Simulation summary

crystal, symmetry, system, theory, remark, result
PbLu6Bi9Te24, Cm, -, r²SCAN+rVV10, -, ρ_calc 7.57 g/cm3; E_hull (compound itself excluded from the hull) 29 meV/atom; energy of cohesion 3.57 eV atom⁻¹; total DOS at the Fermi energy 0.17 per eV per atom
hexagonal CaRh₃Ga₂ (101̄1), No. 191, -, r²SCAN, -, E_surf 1.68 J m-2
tetragonal GaSbO₄, No. 109, -, "the study of doping limits (r²SCAN+rVV10, against HSE06's band edges)", -, p-type doping limit above the VBM 1.61 eV; n-type doping limit (E_CBM − EF) -0.67 eV
tetragonal ordered NaIn₀.₄Ga₀.₆O₂, No. 82, -, r²SCAN+rVV10, -, atomic volume 13.5 Å³ per atom
monoclinic BeSi₄O₉, No. 5, -, r²SCAN, -, enthalpy of formation -2.99 eV atom⁻¹
La3BN3, P4/mmm, (110) surface, GGA-PBEsol, -, E_surf 0.84 J m-2
Lu2Te3, Fddd, (001) surface, the study of adsorption in HSE06 (starting from r²SCAN's structures), -, energy of adsorption of CO from the Heyd–Scuseria–Ernzerhof (HSE06) functional -0.52 eV
tetragonal La₃ScSe, No. 129, non-spin-polarized, r²SCAN+rVV10, -, ρ_calc 5.61 g/cm3; energy of cohesion 4.71 eV atom⁻¹; total DOS at the Fermi energy 1.17 per eV per atom
Y9Co8Al7, Pm, -, r²SCAN, -, incompressibility 74 GPa
trigonal GaOF, No. 147, -, r²SCAN+rVV10, -, ρ_calc 5.37 g/cm3; E_hull (compound itself excluded from the hull) 56 meV/atom; energy of cohesion 4.66 eV atom⁻¹
NbNi4Bi, P4/nmm, -, r²SCAN, -, area-weighted mean surface energy from the Wulff construction 0.33 J m-2; dominant facet family's share of the equilibrium crystal shape (ECS) area 87 %; Wulff shape flatness 12.11; elongation of the equilibrium crystal shape 1; ECS sphericity 0.40
Co2RhIr, R3m, -, r²SCAN, -, maximum local magnetic moment 2.10 μB; saturation magnetic polarisation Js 0.00 T; magnitude of the spin polarization at the Fermi level 0.00 %; min(E_non-FM) − EFM -28 meV per magnetic atom
SrCa2SnTe4, Fmm2, interstitial H, "the study of a defect (r²SCAN, against HSE06's band edges)", -, "E_form (mid-gap Fermi level, growth conditions favoring the defect) 1.82 eV"
Sc3AlO6, R-3, (21-34) surface, r²SCAN, -, ionisation energy I at the semilocal level 6.29 eV; electron affinity χ from a semilocal functional 1.31 eV
orthorhombic Hf₂(CN₂)N₂, No. 71, -, r²SCAN, -, enthalpy of formation -1.31 eV atom⁻¹
tetragonal Cs₂CaGeO₄, No. 82, -, r²SCAN, -, magnetic moment per atom 0.00 μB/atom
triclinic Sn₇Nb₁₂O₄₄, No. 2, -, PBE0, -, theoretical band gap 5.04 eV
hexagonal Cs₂F, No. 194, -, r²SCAN+rVV10, the magnetic order is undecided, maximum local magnetic moment 0.01 μB; saturation magnetic polarisation Js 0.01 T; magnitude of the spin polarization at the Fermi level 4 %
Mg2Cr3N5, Cmc21, -, HSE, -, theoretical band gap 0.00 eV
Fe2PdCu, P4mm, -, r²SCAN, -, magnetic moment per atom 1.55 μB/atom
tetragonal Lu₂CuO₄, No. 139, -, r²SCAN+U, -, atomic volume 11.7 Å³ per atom
tetragonal Mo₆TlB₆, No. 115, -, r²SCAN, -, ρ_calc 9.32 g/cm3; E_hull (compound itself excluded from the hull) 67 meV/atom; energy of cohesion 6.03 eV atom⁻¹; total DOS at the Fermi energy 0.31 per eV per atom
triclinic ordered Cs₀.₅Li₀.₅GaTeS, No. 2, -, r²SCAN+rVV10, -, ρ_calc 4.25 g/cm3; energy of cohesion 3.40 eV atom⁻¹
Cs3AuI2, P4/mmm, -, r²SCAN+rVV10, -, interband spacing to the next-higher band at the electron band edge 1.90 eV; minimum splitting between the top two valence bands near the VBM 0.94 eV; mh* along the lightest direction 0.82 m0; effective hole mass mh* along the direction of largest mass 0.96 m0; depth of the highest opposite-spin valence state below the valence band maximum 0.00 eV; separation ΔE between the top valence band and the next lower band at the hole band edge 1.04 eV
hexagonal Ru₃B₂, No. 194, -, r²SCAN, -, elastic shear modulus 163 GPa; Young's modulus 419 GPa
triclinic Bi₃VMoSiO₁₂, No. 1, -, r²SCAN, -, ρ_calc 6.86 g/cm3; energy of cohesion 5.14 eV atom⁻¹
monoclinic Ni₁₉FeO₂₀, No. 12, -, r²SCAN+U, -, enthalpy of formation -1.24 eV atom⁻¹
CsBaBi2Nb3O12, R32, "temperature: 1200, phases: crystal", r²SCAN, -, AIMD crystal volume at 1200 K 19.12 Å³ per atom
trigonal Sc₄Cu₇Be (101̄0), No. 164, -, r²SCAN, -, WF 3.42 eV
Co2HfSi, Cmcm, -, r²SCAN, -, theoretical band gap 0.26 eV
Mg6V2O9, P-31m, -, r²SCAN+U, -, elastic shear modulus 119 GPa; Young's modulus 287 GPa
tetragonal FeNi₂Rh (212), No. 123, -, r²SCAN, -, WF 4.54 eV